Calculated properties

Q: What does r2SCAN give for Al2Se3 (Imm2)?
A: The harmonic average of the effective mass of holes over crystal directions is 0.922 m_e.

Task: estimate the r2SCAN result for SrGaTaO5 (C2/c, #15) (ε_[010] = -0.75%, uniaxial).
Answer: harmonic average of the effective mass of holes over crystal directions 2.610 m_e, E_strain 0.548 meV/atom and uniaxial stress σ (positive in tension) -1.562 GPa

Task: estimate the SCAN+rVV10 result for K2MgZrSe3S (C2/m, #12) (C2/m-type order, 44% pairs of dissimilar atoms) (remark: doubtful: it includes the strain energy of another functional's geometry).
Answer: energy per atom referenced to the Pm atomic arrangement 8.214 meV/atom

Task: estimate the Stillinger-Weber (force field) result for Zn7HgSe7Te (P3m1, #156) (remark: without LO-TO splitting).
Answer: highest phonon wavenumber at q = 0 (without LO–TO splitting) 329 cm-1

Q: What does PBEsol+DMFT give for CoRhH6 (R-3)?
A: The long-time d-shell moment in the paramagnet (maximum over sites) is 0.054 μB, the max. d-shell μ_inst is 1.234 μB and the m*/m_band is 1.189.

Task: estimate the r2SCAN result for Co3Pt2Cu (C2/m, #12) ((001) in-plane biaxial strain of -2.25%, no out-of-plane cell relaxation).
Answer: total magnetic moment per atom 1.0 μ_B/atom

Q: What does SCAN+rVV10 give for GeBiS (C2/m, #12)?
A: The density of states within about 0.2 eV of the Fermi energy is 0.163 states/eV per atom.

Q: What does r2SCAN give for Mn3CoNi12 (P4/mmm, #123)?
A: The cell volume per atom is 11 A^3/atom.

Q: What does PET-OMAD-S (machine-learned potential) give for MgSn2S2Se (I4mm, #107)?
A: The ΔE_f is -0.7 eV atom⁻¹.

Task: estimate the HSE06 result for YIrAgAl5 (C2/m) (-1% uniaxial strain along [010]).
Answer: cell volume per atom 18 A^3/atom

Q: What does RPA@r2SCAN give for Zr2PdSi2 (Immm, #71)?
A: The ΔE_f is -0.9 eV atom⁻¹.

Task: estimate the r2SCAN result for K3NiO2 (P4_2/mnm, #136) ((110) biaxial strain, ε = -2%).
Answer: degree of spin polarisation around E_F -100 % and maximum local spin moment 0.789 μB

Q: What does PBEsol give for Ti3Hf3C4 (P3m1, #156)?
A: The ΔE_f is -0.8 eV atom⁻¹.

Q: What does HLE16 give for K3AgH4 (Imm2, #44)?
A: The average high-frequency dielectric constant is 2.866 and the polarization-averaged long-wavelength refractive index is 1.693.

Q: What does PBEsol give for cesium tetrafluoroargentate(III) (CsAgF4) (P4/mmm, #123)?
A: The refractive index at 193 nm is 1.392 and the 193 nm extinction coefficient is 0.030.

Q: What does r2SCAN give for Hg3ZnSe4 (Amm2, #38)?
A: The cell volume per atom is 28 A^3/atom.